ωB97M-V//ωB97X-D3(BJ) predicts that the gas-phase ion-pair formation e⁻ + iPrNH2 → NHiPr⁺ (rearranged) + H⁻ + e⁻ (parent molecule: isopropylamine) (remark: not checked against measurements) has a reaction threshold energy from thermochemistry at 0 K of 8.24 eV.
B2GP-PLYP-D3(BJ)//ωB97X-D3(BJ) predicts that the gas-phase dissociative ionization e⁻ + AsO2Cl → AsO2⁺ + Cl + 2 e⁻ (remark: not checked against measurements) has a reaction threshold energy from thermochemistry at 0 K of 13.30 eV.